compound & space group & system & method & remark & result \\
\hline
GeCl$_2$(OAc) + Cl⁺ dissociation channel of isolated GeCl$_3$(OAc)⁺ & - & - & ωB97M-V//ωB97X-D3(BJ) & not checked against measurements & E$_{diss}$ at 0 K 6.66 eV \\
the gas-phase dissociative electron attachment e⁻ + W(CO)5(N2) → W(CO)4(N2)⁻ + CO & - & - & PBE0-D3(BJ)//ωB97X-D3(BJ) & not checked against measurements & E$_{th}$ (thermochemical, 0 K) -0.11 eV \\
amorphous InGaZnO4 (cooled at 3 K/ps) & - & O atom (bonded to 3 In and 1 Ga; 3.59 Å from the defect) at interstitial H (charge +1; as a hydroxyl; nearest metals Zn at 2.4 Å, In at 2.7 Å, Zn at 2.9 Å, Ga at 3.0 Å and Zn at 3.0 Å) & LAK on r2SCAN geometries & such values missed their lab check; a learned potential made the glass; includes a lasting rearrangement of the glass & oxygen-17 quadrupolar coupling C_Q -1.99 MHz \\
Ir & #225 & vacancy-mediated lanthanum diffusion, Ir-site substitutional–vacancy pair, vacancy also on the Ir site & PBEsol on r2SCAN geometries & the same calculation in r2SCAN missed its lab check on differences between solutes; may not be converged with the cell's size & diffusion activation energy at the equilibrium vacancy concentration 3.40 eV; activation energy for diffusion with a frozen-in vacancy concentration 1.56 eV \\
the reaction WHCl5* → WCl5* + H* on W(110) & - & - & rev-vdW-DF2 & this method missed its lab check; a pose with a barely broken bond is lower; the saddle is mainly another motion than the bond's breaking & energy barrier for the surface reaction from the adsorbed initial state 0.00 eV \\
OH-terminated amorphous SiO$_2$ (4.1 OH nm⁻²) & - & reaction O-[C3H9Si]* + HfCp2Me2 → O-Hf(C5H5)2Me* + [C3H9Si]Me (HfCp2Me2 = bis(cyclopentadienyl)dimethylhafnium) at a full inhibitor layer of (dimethylamino)trimethylsilane (bound by SiMe3(NMe2) + H* → SiC3H9* + C2H7N; 2.8 per nm²), simulation cell cross-section 1.45 nm² & ωB97M-V//r2SCAN+rVV10 & not checked against measurements; a higher saddle may lie on the way; from a constrained structure, not a true saddle; one patch of a glass that a learned potential made; the slab has a lower form & transition-state energy referenced to the reactants at infinite separation 2.26 eV; reaction barrier from the adsorbed state 2.96 eV \\
bare Ni(111) surface & - & ordered monolayer of the thiol C2H6S (R-SH → RS* + ½ H2, R = ethyl) & r2SCAN+rVV10 on rev-vdW-DF2 geometries & not checked against measurements; a small difference, which magnifies errors & differential reaction energy per molecule from 3.85 to 4.81 molecules/nm² (negative = favorable) -2.0 eV; differential reaction energy per molecule from 4.81 to 5.50 molecules/nm² (negative = favorable) -1.7 eV \\
amorphous form of AlOF & - & reaction AlCl2* + F* + SiCl4(g) → AlCl3* + SiFCl3(g) at a top Al atom (originally bonded to 4 F and 2 O), for a reconstructed variant of the surface, lateral cell area 1.39 nm² & RPBE//r2SCAN+rVV10 & not checked against measurements; a state may be metastable; one site of one small amorphous model & ΔE$_{rxn}$ for the ligand-uptake step 0.55 eV \\
gas-phase reaction GeCl3(hfac) → GeCl3 + hfac & - & hfac: hexafluoroacetylacetonato & a collision-limit estimate on ωB97M-V//PBE0-D3(BJ) & not checked against measurements & maximum possible log10 k∞ at 200 °C, k∞ in s⁻¹ -11.0; maximum possible log10 k∞ at 300 °C, k∞ in s⁻¹ -5.4; maximum possible log10 k∞ at 400 °C, k∞ in s⁻¹ -1.5 \\
reaction TiF* + H* → Ti* + HF* on Si-terminated C54-TiSi2(111) & - & - & r2SCAN+rVV10//rev-vdW-DF2 & this method puts whole depositions too far uphill & reaction energy at infinite separation of the adsorbed species 2.22 eV \\
amorphous 3:2:1 indium-gallium-zinc oxide & - & O atom (bonded to 1 In, 1 Ga and 1 Zn; 2.65 Å from the defect) at an O vacancy holding one H (charge +1; as H on metal; the missing O was bonded to 2 In and 1 Zn; nearest metals In at 1.9 Å, Zn at 2.3 Å, In at 2.6 Å, Ga at 2.9 Å and Ga at 3.3 Å) & LAK on r2SCAN geometries & such values missed their lab check; a learned potential made the glass; includes a lasting rearrangement of the glass & oxygen-17 quadrupolar coupling C_Q 4.11 MHz \\
Ni$_2$Si & #62 & silicon on the nickel site ($\mathrm{Si_{Ni}}$), site with mult. 4 and site symm. .m., lowest in energy of those found & RPBE + dilute-defect thermodynamics with r2SCAN vibrations & not checked against measurements & log10 of the equilibrium defect site fraction (per lattice site) at 400 °C, on-stoichiometry -15.5; lg c$_d$ at thermal equilibrium, 400 °C, +0.2 at.% Ni off stoichiometry, c$_d$ per lattice site -19.4; lg c$_d$ at thermal equilibrium, 400 °C, +0.2 at.% Si off stoichiometry, c$_d$ per lattice site -3.9 \\
trigonal Te & - & interstitial carbon atom ($\mathrm{C_{i}}$) & DFT-HSE06 & an unsure finite-size correction; a lower state may be missing; spin-orbit coupling matters here, and is left out; a charge may not be stable; this method missed its lab check & charge-state transition level (+2/+1) referenced to the VBM 0.11 eV; charge-state transition level (+2/+1) under the CBM 0.61 eV; charge-state transition level (+1/0) referenced to the VBM 0.21 eV; charge-state transition level (+1/0) under the CBM 0.51 eV; charge-state transition level (0/−1) referenced to the VBM 0.31 eV; charge-state transition level (0/−1) under the CBM 0.41 eV \\
RuAl & Pm-3m & free-standing 0.63 nm thick (110) film, 3 atomic layers, with 7.9 Cl atoms/nm² adsorbed in an ordered layer on the top face & DFT-r2SCAN & magnetic here, unlike the bulk, perhaps spuriously & relaxed interlayer distance between layers 1 and 2 from the top 2.033 Å; relaxed interlayer distance between layers 2 and 3 from the top 2.104 Å \\
CaF2-type CoSi$_2$ & - & substitutional phosphorus impurity at the cobalt site ($\mathrm{P_{Co}}$) & DFT-PBEsol & not checked against measurements & elastic dipole P, with P$_{ij}$ = P δ$_{ij}$ (positive for expansion of the host) 8.1 eV \\
OH-terminated amorphous Al$_2$O$_3$ (7.2 OH nm⁻²) & - & reaction Mo(CO)6 → Mo(CO)5* + CO at a full inhibitor layer of benzotriazole (bound by benzotriazole + OH* → C6H4N3* + H2O; 3.6 per nm²), cell footprint 1.11 nm², gas pressure set to 10 Pa & transition-state theory on HSE06-D3(BJ)//r2SCAN+rVV10 & not checked against measurements; from a constrained structure, not a true saddle; one patch of a glass that a learned potential made; the slab has a lower form; with estimated vibrations & log10 of the first-order rate constant for reaction of the adsorbed species, in s⁻¹, at 250 °C -48.6 \\
vacant O site in a stack of non-crystalline SiO$_2$ between TiN(001) contacts with 1.7×10¹⁴ more O atoms per cm² & - & 1.9 angstrom from the electrode's outer atomic plane at interface no. 2, bonding partners 1 Si and 1 Ti, 8.6×10¹³ per square centimetre & LAK & one site in one model; only its sign was checked against measurements & electron injection barrier shift (positive = EWF increase) 0.21 eV \\
vitreous HfSiO$_4$ & - & one N2 molecule, one amorphous cell, at its Hf2Si6O8 ring bottleneck, nearest atom 1.5 Å from the center in the gas-free matrix, minimum penetrant–matrix distance N–O 2.46 Å & rev-vdW-DF2 on r2SCAN+rVV10 geometries & not checked against measurements; a learned potential made the glass; bonds of the glass change & energy barrier for permeation from the gas phase to the highest saddle point on the most favourable path through the glass 1.16 eV; diffusion energy barrier ΔE$_{diff}$ (top of the easiest pathway through the glass, with the lowest-energy site as zero) 1.44 eV \\
amorphous In-Zn oxide (In:Zn = 2:1) & - & O atom (bonded to 3 In at 2.01 to 2.14 Å), defect-free, quenched sample 2 & DFT-r2SCAN & such values missed their lab check; a learned potential made the glass & oxygen-17 quadrupolar coupling C_Q 5.31 MHz; EFG asymmetry parameter η 0.32 \\
an isolated pair of neutral Se and Te atoms & - & lowest electronic state found, classical scattering by the repulsive part of the potential, Se striking Te at rest, by laboratory energy & scalar-relativistic r2SCAN & not checked against measurements & nuclear stopping cross section at 162 eV 385 eV Å²; nuclear stopping cross section at 486 eV 722 eV Å²; nuclear stopping cross section at 1619 eV 1340 eV Å²; nuclear stopping cross section at 4857 eV 2100 eV Å² \\
BN & #216 & interstitial hydrogen atom ($\mathrm{H_{i}}$) & DFT-HSE06 & - & nearest-neighbour H–N distance, charge state +1 1.02 Å; nearest-neighbour H–N distance, charge state 0 1.05 Å; nearest-neighbour H–B distance, charge state -1 1.18 Å \\
aqueous [Fe(C4H4O5)(H2O)4]⁺ & - & octahedral, sextet, ligand bound by 1 alcohol O and 1 carboxyl O, protonated at carboxyl O; ligand, in any protonation state: L-malate & B3LYP-D4/C-PCM with no outer waters & - & maximum harmonic frequency ω$_{max}$ 3817 cm^-1 \\
gaseous MoOCl(NEt2)⁺ & - & doublet, cation of: chloro(diethylamido)oxomolybdenum & ωB97X-D3(BJ) & - & spin population (Hirshfeld) of the chlorine atom 0.03; Hirshfeld spin on the diethylamide ligand -0.06 \\
gas-phase dissociative ionization e⁻ + BH2Et → BH2 + C2H5⁺ + 2 e⁻ & - & - & B2GP-PLYP-D3(BJ)//ωB97X-D3(BJ) & not checked against measurements & E$_{th}$ (thermochemical, 0 K) 12.33 eV \\